At the optB88-vdW level, beryllium zinc telluride (BeZnTe2) [Pmc21] (remark: doubtful) shows an average electron effective mass of 0.33 m_0. According to DFT-PBEsol, KAgZn3SO3 [Cm] has an average electron effective mass of 0.23 m_0. According to DFT-PBEsol, indium gallium phosphide (In5GaP6) [P-4m2] has an average electron effective mass of 0.06 m_0. At the MGGAC level, gold aluminum rhodium sulfide (Au3Al2RhS6) [C2/m] shows an average electron effective mass of 0.44 m_0. At the r2SCAN+rVV10 level, KCoTe2 [R3m] (remark: doubtful) shows an average electron effective mass of 0.35 m_0. According to DFT (r2SCAN), InAu2AsS4 [P1] has an average electron effective mass of 0.69 m_0. At the r2SCAN+D3(BJ)-ATM level, NaLi2Nb3O6 [Cm] (remark: doubtful) shows an average electron effective mass of 1.58 m_0. At the SCAN+rVV10 level, cesium indium phosphide (Cs2InP) [Amm2] shows an average electron effective mass of 0.82 m_0.